| formula | space group | functional | remark | energy per atom referenced to the P21/c structure [meV per atom] |
|---|---|---|---|---|
| hafnium dioxide (HfO2) | P4_2/nmc, no. 137 | SCAN | doubtful: it includes the strain energy of another functional's geometry | 49.86 |
| WO3 | Pm-3m | rSCAN | doubtful: it includes the strain energy of another functional's geometry | 42.65 |
| ε-molybdic oxide | - | DFT-PBE | doubtful: it includes the strain energy of another functional's geometry | 12.33 |
| cubic Sr2CaWO6 | - | MACE-MPA-0 (machine-learned potential) | - | 75.54 |
| HfZrO4 | Cmmm | DFT-PBE | doubtful: it includes the strain energy of another functional's geometry | 0.55 |
| TiVO4 | Pmn2_1, no. 31 | revTPSS | doubtful: it includes the strain energy of another functional's geometry | 17.09 |
| AgF2 | Fm-3m | PET-MAD-S 1.6 (machine-learned potential) | doubtful: it includes the strain energy of another functional's geometry | 126.4 |
| 1T-zirconium(IV) selenide | P-3m1, no. 164 | r2SCAN+rVV10 | doubtful: it includes the strain energy of another functional's geometry | -90.67 |